Calculated properties

At the transition-state theory on rev-vdW-DF2//r2SCAN+rVV10 (no better than guessing on published processes) level, the initial uptake of tetrakis(dimethylamido)hafnium after the inhibitor aniline (100 Pa; a full layer wherever it stays) on clean W(110) vs. amorphous Ta2O5 with 4.7 OH/nm² (under 10 Pa of precursor) (remark: this method missed its lab check on sticking probabilities; first steps on ideal surfaces, not a film's selectivity; one patch of a glass that a learned potential made; the slab has a lower form; this approach missed its lab check on selectivity; uptake on Ta2O5 is rough; uptake on W(110) is rough) shows a log10[uptake rate on W(110) / uptake rate on Ta2O5] at 150 °C of 19.2, a log10[uptake rate on W(110) / uptake rate on Ta2O5] at 250 °C of 15.5 and a log10[uptake rate on W(110) / uptake rate on Ta2O5] at 350 °C of 13.1.
At the ωB97M-V//ωB97X-D3(BJ) level, gaseous IrCl3Br⁺ (cation of: bromotrichloroiridium) shows a ground-state 2S + 1 value of 1.
According to ωB97M-V//ωB97X-D3(BJ), the gas-phase dissociation TaCl4(NHtBu)⁺ → TaCl4⁺ + NHtBu (remark: not checked against measurements; the ion is at best metastable) has a fragmentation energy at 0 K of 1.96 eV.
According to r2SCAN+rVV10, ferroelectric t-KNbO3(001) (P4mm) between (001)-oriented silver plates with no voltage across them (17 cation planes thick, ending in NbO2, fcc Ag strained to fit the film, abrupt single-domain model, polarity named as it started) (remark: not checked against measurements; the film lost most of its polarization as it relaxed) has an out-of-plane strain at the film centre with respect to bulk constrained to the same in-plane lattice of -0.8 %.
According to harmonic transition-state theory on optB88-vdW//rev-vdW-DF2, SiCl3* → SiCl2* + Cl* on Co/Si-terminated CoSi(100) (remark: the same calculation in rev-vdW-DF2 missed its lab check on barriers) has a log10 of the forward rate constant in s⁻¹ at 200 °C of 11.1, a log10 of the forward rate constant in s⁻¹ at 300 °C of 11.5, a log10 of the forward rate constant in s⁻¹ at 400 °C of 11.9 and a common logarithm of the rate constant of the back reaction in s⁻¹ per site, at 300 °C and unit coverages of 13.1.
At the ωB97M-V/C-PCM//B3LYP-D4 with no outer waters level, the aqueous ligand substitution [CrO2(OH)2] + H2O2 → [CrO2(O2)(H2O)] + H2O (ligand, in any protonation state: peroxide) (remark: not checked against measurements, and ωB97M-V/SMD's mean absolute error on binding constants is 8.1 log units) shows a log K at 25 °C of 1.8.
According to ωB97M-V//ωB97X-D3(BJ), GeClBr2 → GeBr2 + Cl (gas phase) (remark: not checked against measurements) has a bond dissociation energy at 0 K of 2.00 eV.
According to r²SCAN, diffusion of the Ti self-interstitial along the coincidence interface of C54 TiSi2(001) with Ru(0001) (matched at 1:3 surface cells, rotated by 29.9°, Ru strained by 2% and 1.4%, with a the shortest axis and c the longest) (remark: this method missed its lab check; an idealized interface; metastable, as the host can rebuild around the defect; the defect's lowest form includes an antisite, and might come apart; a path might leave an antisite behind) has a migration barrier along [110] of 1.92 eV, an in-plane diffusion barrier ⊥ [110] of 1.92 eV, a minimum migration barrier over directions, relative to the bulk value of 0.84 eV and a migration barrier in the easiest direction minus the bulk's, plus the segregation energy of 0.25 eV.
At the PBEsol on r2SCAN geometries level, the I2 basal stacking fault on (0001) in an hcp Ru0.917Ta0.083 random solid solution (without solute segregation) (remark: the same calculation in r2SCAN missed its lab check) shows a fault energy γ of 514 mJ/m².
According to ωB97M-V//ωB97X-D3(BJ), gaseous MoEtCl3 (name: trichloro(ethyl)molybdenum) has a molybdenum 4d content of the orbital containing the added electron in the relaxed negative ion of 69 %, a chlorine 3p content of the orbital containing the added electron in the relaxed negative ion of 26 % and an rms radius of the anion orbital holding the extra electron after geometry relaxation of 1.7 Å.
According to rev-vdW-DF2, HCOOH(ads) on Ru(10-15) (remark: some starts fell apart, so it may be short-lived) has a closest O(ads)–Ru(surf) contact of 2.01 Å, a closest C(ads)–Ru(surf) contact of 2.15 Å, a d_max(O-C) within the adsorbate of 1.44 Å, a C–H bond distance in the adsorbate of 1.10 Å and an O–H bond distance in the adsorbate of 0.98 Å.
According to rev-vdW-DF2, the AlFI2 adsorbate on the Al/Ir-terminated IrAl(110) facet (remark: this method missed its lab check on binding energies; some starts fell apart, so it may be short-lived) has a free energy of adsorption with harmonic vibrational contributions at 200 °C and 10 Pa of -1.82 eV, a free energy of adsorption with harmonic vibrational contributions at 300 °C and 10 Pa of -1.55 eV and a free energy of adsorption with harmonic vibrational contributions at 400 °C and 10 Pa of -1.28 eV.
At the PBEsol ΔSCF on r2SCAN+rVV10 geometries level, a C atom (bonded to H, 2 C and Co; one of 5 alike) of intact adsorbed CoCp(CO)2 on amorphous Al2O3 with 7.2 F atoms/nm² (surface coverage 0.90 nm⁻²) (remark: not checked against measurements; one small patch, and a learned potential made the glass; the surface is metastable, as it has a lower form; a bond of the surface opens) shows a core-level C 1s binding-energy shift (relative to C bonded to H, 2 C and Co in gaseous CoCp(CO)2) of 0.04 eV.
According to PBE0-D3(BJ)/SMD//B3LYP-D4 with no outer waters and a literature proton hydration energy, the ionization of [Al(C3H3O4)(H2O)4]²⁺ in water to H⁺ and the conjugate base [Al(C3H2O4)(H2O)4]⁺ (ligand, in any protonation state: malonate) (remark: the same calculation in ωB97M-V/SMD missed its lab check; the method's mean absolute error on like measurements is 4.1 log units) has an acid dissociation exponent at 25 °C of -4.2.
At the harmonic transition-state theory on RPBE//rev-vdW-DF2 level, SiI4* → SiI3* + I* on the Si-terminated NbSi2(10-12) surface (remark: it probably has a faster way to split; the reactant is unbound in this method, so this means little) shows a log10 of the forward rate constant in s⁻¹ at 200 °C of 10.5, a log10 of the forward rate constant in s⁻¹ at 300 °C of 10.9 and a log10 of the forward rate constant in s⁻¹ at 400 °C of 11.2.
At the LAK on r2SCAN geometries level, an In atom (bonded to 6 O at 2.09 to 2.38 Å) in non-crystalline In-Zn oxide of metal composition In:Zn = 1:1 (quenched, defect-free, sample ID 2) (remark: such values missed their lab check, which had only other elements; a learned potential made the glass) shows a ¹¹⁵In NQCC (C_Q) of 130 MHz.
According to r2SCAN+rVV10, the etch step CH3Cl(g) → CH3 (on 1 Si) + Cl (on 1 Si) (CH3Cl breaking its C-Cl bond) on adsorbate-free CoSi2 (111) facet ending in a Si–Co–Si sandwich (in-plane supercell area: 1.10 nm2) (remark: a structure isn't fully relaxed; its electronic state is in doubt) has a Cl-C separation at the saddle point (bond broken in the reaction) of 2.35 Å and a lower-bound estimate of the imaginary harmonic frequency at the transition state of 444 1/cm.
According to binary-encounter-Bethe (BEB) theory on Hartree-Fock orbitals with an ωB97M-V threshold, gaseous Fe(acac) (name: (acetylacetonato)iron) (remark: not checked against measurements; Hartree-Fock's electronic state may differ from DFT's; a ground state's spin is unsure) has an electron-impact total ionization cross section (TICS) at 50 eV of 15.3 Å², an electron-impact total ionization cross section (TICS) at 70 eV of 16.5 Å², an electron-impact total ionization cross section (TICS) at 100 eV of 16.5 Å², an electron-impact total ionization cross section (TICS) at 200 eV of 13.7 Å², an electron-impact total ionization cross section (TICS) at 500 eV of 8.47 Å² and an electron-impact total ionization cross section (TICS) at 1000 eV of 5.26 Å².
At the HSE06 + one-dimensional multiphonon theory level, the fluorine interstitial in m-hafnium oxide (spin-polarized, total moment 1 μB at charge state 0 and 0 μB at charge state -1, not the lowest-energy structure but a metastable one at charge state -1) (remark: depends on where the coupling is taken; such values missed their lab check badly, and real capture can be far faster) shows a direct NMP electron capture cross section, 300 K, charge state 0 of 1e-23 cm², a direct NMP electron capture cross section, 450 K, charge state 0 of 2.3e-22 cm², a Cn (300 K, direct multiphonon capture, defect charge q = 0 before capture) of 9.5e-17 cm³/s and an activation energy of the electron capture cross-section near 300 K, charge state 0 of 0.20 eV.
At the r2SCAN with semicore states level, an O atom (bonded to 3 Ga at 1.87 to 1.90 Å) in non-crystalline In–Ga–Zn oxide with [In]:[Ga]:[Zn] = 3:1:1 (quenched, defect-free, sample ID 3) (remark: such values missed their lab check; a learned potential made the glass) shows a ¹⁷O QCC (C_Q) of 6.29 MHz.
At the DD-PBE0 on HSE06 geometries level, an oxygen–silicon divacancy in alpha-quartz silica (space group P3221, #154) (charge +1, spin 1/2, about C1 symmetry, nucleus: Si with 4 O at 1.57 to 1.90 Å, 1.9 Å from the atom with the most spin) (remark: this charge is never the stable one) shows a Voronoi spin population of the atom of -0.004 electrons.
At the CCSD(T)//ωB97X-D3(BJ) level, the ZrF⁻ + OH channel of dissociative attachment to ZrF(OH) in the gas phase (remark: not checked against measurements; a ground state's spin is unsure) shows a minimum energy thermochemically required for the reaction at 0 K of 4.61 eV.
According to r²SCAN, an O atom (bonded to 3 In and 1 Zn; 2.56 Å from the defect) at an O vacancy (charge +2; the missing O was bonded to 1 In and 3 Zn; nearest metals Zn at 2.1 Å, In at 2.2 Å, Zn at 2.3 Å, Zn at 2.4 Å and In at 3.4 Å) in non-crystalline In-Zn oxide of metal composition In:Zn = 1:3 (remark: such values missed their lab check; a learned potential made the glass; includes a lasting rearrangement of the glass) has a ¹⁷O QCC (C_Q) of -3.97 MHz and an EFG asymmetry parameter η of 0.76.
At the PBEsol level, W substituting for Al at the (101)[010] symmetric tilt grain boundary in θ-CuAl2 (1.08 solute atoms per nm²) (remark: not checked against measurements; a lower structure of the clean boundary exists) shows an E_seg at the most stable site vs. the same site type in bulk CuAl2 (negative if bound) of -0.14 eV.
According to RPBE on r2SCAN+rVV10 geometries, Ir single atom on freestanding 1H-MoS2 (monolayer) with a 21.8° tilt grain boundary of 5-7 dislocation cores and S-S bonds (remark: not checked against measurements; the path didn't fully converge; a trap on the path costs more to leave; assumes that the spin changes freely; leaving the opening costs more) has a penetration barrier through the sheet from the landing site of 0.78 eV.
According to r2SCAN-D4//ωB97X-D3(BJ), the gas-phase dissociative ionization e⁻ + SiMe2(nBu) → SiMe2 + nBu⁺ (rearranged) + 2 e⁻ (remark: not checked against measurements) has a minimum energy thermochemically required for the reaction at 0 K of 9.73 eV.
At the r²SCAN level, an O atom (neighbours Ga at 1.84 Å (which has 4 O), Ga at 1.86 Å (4 O), Zn at 1.90 Å (4 O); 2.65 Å from the defect) at an O vacancy holding one H (charge +1; as H on metal; the missing O was bonded to 3 Ga; nearest metals Ga at 1.7 Å, Ga at 2.7 Å, Zn at 3.2 Å, Ga at 3.3 Å and Zn at 3.5 Å) in non-crystalline In–Ga–Zn oxide with [In]:[Ga]:[Zn] = 1:2:1 (remark: such values missed their lab check; a learned potential made the glass) shows a ¹⁷O QCC (C_Q) of 5.80 MHz and an EFG asymmetry parameter η of 0.36.
According to r2SCAN+rVV10, (0001)-oriented wurtzite Al0.67Sc0.33N between short-circuited titanium-terminated TiN(111) electrodes (8 cation planes thick, ordered alloy with zigzag chains of the rarer cation, rock-salt TiN strained to fit the film, abrupt single-domain model, with 1/3 N removed for each outermost cation at its top interface, polarized away from the top interface, at the interface that the polarization points away from) (remark: not checked against measurements; the electrode is strained by up to 5.6%) has a distance between the film's outermost cation plane and the first electrode plane of 2.30 Å, a first-layer buckling of the electrode of 0.03 Å, a net Bader charge on the half of the electrode adjacent to the interface of 5.16 e/nm², a mean N Bader charge (outermost N sites of the film) of -2.13 e and a max. height of film N above the film's terminating cation layer of 0.70 Å.
At the r2SCAN+rVV10 level, antipolar orthorhombic (Pbca) ZrO2 with Y on 12.5% of the cation sites, Ce on 6.25% of the cation sites and compensating vacancies on 3.12% of the O sites (stress-free, one quasi-random Zr26Y4Ce2O62 cell) (remark: the antipolar phase is strongly distorted) shows an average volume per cation of 34.75 Å3.
At the transition-state theory with Eckart tunneling on PBE0-D3(BJ)//ωB97X-D3(BJ) level, the gas-phase abstraction Ir(MeCp)(cod) + H → Ir(cyclo[C(CH2)CHCHCHCH])(cod) + H2 (cod: 1,5-cyclooctadiene) (remark: not checked against measurements) shows a log₁₀ of the second-order rate constant (cm³ molecule⁻¹ s⁻¹) in the infinite-pressure limit at 100 °C of -13.0, a log₁₀ of the second-order rate constant (cm³ molecule⁻¹ s⁻¹) in the infinite-pressure limit at 200 °C of -12.6, a log₁₀ of the second-order rate constant (cm³ molecule⁻¹ s⁻¹) in the infinite-pressure limit at 300 °C of -12.4 and a log₁₀ of the second-order rate constant (cm³ molecule⁻¹ s⁻¹) in the infinite-pressure limit at 400 °C of -12.1.
According to r2SCAN+rVV10, the reaction Ru(EtCp)2 → C14H17Ru* + H* (by C-H scission; Ru(EtCp)2 = bis(ethylcyclopentadienyl)ruthenium) at a full inhibitor layer of hexafluoroacetylacetone (enol) (bound by Hhfac → C5HO2F6* + ½ H2; 2.7 per nm²) on bare Cu(111) (1.48 nm² cell) (remark: the inhibitors move aside, over an unknown barrier) has a reacting C···H separation at the transition state of 1.78 Å, a reacting H···Cu separation at the transition state of 1.56 Å and a reacting C···Cu separation at the transition state of 2.16 Å.
According to PBE0-D3(BJ) on r2SCAN+rVV10 geometries, one Cl2 molecule in low-k organosilicate glass (SiCOH) with a 1:3 CH3:Si ratio (Si30C10O55H30 supercell) (at the minimum-energy site of one simulation cell, centre 2.6 Å from the closest atom of the guest-free glass, closest contact Cl···H = 2.91 Å) (remark: not checked against measurements; the glass is a bond-switching model) has a dissolution energy (referenced to the free gas, negative if favorable) of -0.49 eV.